Formula  Symmetry  System  Method  Seebeck coefficient at 600 K (doping 1e+18 per cm³) [μV/K]  Seebeck coefficient at 600 K (doping 1e+19 per cm³) [μV/K]  Seebeck coefficient at 600 K (doping 1e+20 per cm³) [μV/K]  Seebeck coefficient at 600 K (doping 1e+21 per cm³) [μV/K]
BaSi  Cmcm  free holes  HSE06 with spin–orbit coupling  -2  -2  1  20